Simulation summary

TiNb₆Rh₂ (C2/m)
functional: r2SCAN meta-GGA
elastic constant (C44): 61.9 GPa
elastic constant (C55): 76.9 GPa
elastic constant (C66): 56.3 GPa
elastic constant (C15): 14.0 GPa
elastic constant (C25): 4.8 GPa
elastic constant (C35): -5.3 GPa

Ba₂Ag₂CuZnF₁₄ (C2/c)
functional: r2SCAN meta-GGA
elastic constant (C11): 86.4 GPa
elastic constant (C12): 52.2 GPa
elastic constant (C13): 38.1 GPa
elastic constant (C22): 109 GPa
elastic constant (C23): 53.0 GPa
elastic constant (C33): 91.1 GPa

Ta₂Cu (I4/mcm)
functional: r2SCAN meta-GGA
elastic constant (C11): 332 GPa
elastic constant (C12): 148 GPa
elastic constant (C13): 158 GPa
elastic constant (C33): 325 GPa
elastic constant (C44): 102 GPa
elastic constant (C66): 123 GPa

CrNiRhPt (Pmmm)
functional: r2SCAN meta-GGA
elastic constant (C11): 317 GPa
elastic constant (C12): 152 GPa
elastic constant (C13): 166 GPa
elastic constant (C22): 323 GPa
elastic constant (C23): 148 GPa
elastic constant (C33): 335 GPa

SrMgAu (P4/nmm)
functional: r2SCAN meta-GGA
elastic constant (C11): 61.1 GPa
elastic constant (C12): 30.9 GPa
elastic constant (C13): 35.6 GPa
elastic constant (C33): 54.8 GPa
elastic constant (C44): 20.4 GPa
elastic constant (C66): 12.6 GPa

C₂₀H₂₂O₆ (C2)
functional: r²SCAN+rVV10
elastic constant (C46): -2.9 GPa

Ca4YSe5 (I4/mmm)
functional: r²SCAN+rVV10
elastic constant (C11): 111 GPa
elastic constant (C12): 52.5 GPa
elastic constant (C13): 18.5 GPa
elastic constant (C33): 138 GPa
elastic constant (C44): 30.2 GPa
elastic constant (C66): 63.0 GPa

Y3Ga4Si2 (C2/m)
functional: r2SCAN meta-GGA
elastic constant (C46): -2.3 GPa

C₆H₈BKN₄ (Cmc2₁)
functional: r²SCAN+rVV10
elastic constant (C11): 17.3 GPa
elastic constant (C12): 7.2 GPa
elastic constant (C13): 7.5 GPa
elastic constant (C22): 18.6 GPa
elastic constant (C23): 10.7 GPa
elastic constant (C33): 20.4 GPa

CaYMn₂O₆ (Pmc2₁)
functional: r²SCAN+U
elastic constant (C44): 52.9 GPa
elastic constant (C55): 114 GPa
elastic constant (C66): 95.8 GPa

Au₂GeS₃ (Cmc2₁)
functional: r²SCAN+rVV10
elastic constant (C44): 36.3 GPa
elastic constant (C55): 12.3 GPa
elastic constant (C66): 6.0 GPa

BaAgAl₂ (Cmcm)
functional: r2SCAN meta-GGA
elastic constant (C11): 106 GPa
elastic constant (C12): 22.7 GPa
elastic constant (C13): 33.4 GPa
elastic constant (C22): 70.2 GPa
elastic constant (C23): 24.9 GPa
elastic constant (C33): 80.5 GPa

C₆H₄N₆O₈Pb₃ (C2/c)
functional: r²SCAN+rVV10
elastic constant (C46): -3.3 GPa

InS (P6̄m2)
functional: r²SCAN+rVV10
elastic constant (C11): 82.2 GPa
elastic constant (C12): 29.6 GPa
elastic constant (C13): 13.7 GPa
elastic constant (C33): 34.2 GPa
elastic constant (C44): 11.0 GPa

Sr₃AgGa (Cmcm)
functional: r²SCAN+rVV10
elastic constant (C11): 51.3 GPa
elastic constant (C12): 15.8 GPa
elastic constant (C13): 12.2 GPa
elastic constant (C22): 35.8 GPa
elastic constant (C23): 15.4 GPa
elastic constant (C33): 52.3 GPa

AsSO₅ (P1̄)
functional: r2SCAN meta-GGA
elastic constant (C11): 100 GPa
elastic constant (C12): 32.3 GPa
elastic constant (C13): 30.1 GPa
elastic constant (C22): 84.8 GPa
elastic constant (C23): 51.1 GPa
elastic constant (C33): 179 GPa

CaZnAs (C2/m)
functional: r2SCAN meta-GGA
elastic constant (C44): 18.9 GPa
elastic constant (C55): 35.3 GPa
elastic constant (C66): 36.4 GPa
elastic constant (C15): -4.0 GPa
elastic constant (C25): -8.4 GPa
elastic constant (C35): 4.9 GPa

AgCu₃F₆ (C2/m)
functional: r2SCAN meta-GGA
elastic constant (C11): 140 GPa
elastic constant (C12): 97.9 GPa
elastic constant (C13): 72.7 GPa
elastic constant (C22): 174 GPa
elastic constant (C23): 55.6 GPa
elastic constant (C33): 63.7 GPa

ZrFe₂SiC (Cmcm)
functional: r2SCAN meta-GGA
elastic constant (C44): 78.3 GPa
elastic constant (C55): 119 GPa
elastic constant (C66): 79.5 GPa

SrIrF₆·2H₂O (P2₁/c)
functional: r2SCAN meta-GGA
elastic constant (C46): 0.0 GPa

Sc₂Si₉B₃₆C (Cm)
functional: r2SCAN meta-GGA
elastic constant (C11): 355 GPa
elastic constant (C12): 49.0 GPa
elastic constant (C13): 103 GPa
elastic constant (C22): 391 GPa
elastic constant (C23): 88.3 GPa
elastic constant (C33): 336 GPa

SrIr₂In₂ (I4/mmm)
functional: r2SCAN meta-GGA
elastic constant (C11): 152 GPa
elastic constant (C12): 62.7 GPa
elastic constant (C13): 94.1 GPa
elastic constant (C33): 177 GPa
elastic constant (C44): 37.0 GPa
elastic constant (C66): 23.5 GPa

SrAuP (P6₃/mmc)
functional: r2SCAN meta-GGA
elastic constant (C11): 159 GPa
elastic constant (C12): 59.3 GPa
elastic constant (C13): 33.4 GPa
elastic constant (C33): 96.2 GPa
elastic constant (C44): 34.1 GPa

Pt₄Cu₃Ga₂ (C2/m)
functional: r2SCAN meta-GGA
elastic constant (C11): 277 GPa
elastic constant (C12): 191 GPa
elastic constant (C13): 141 GPa
elastic constant (C22): 298 GPa
elastic constant (C23): 151 GPa
elastic constant (C33): 295 GPa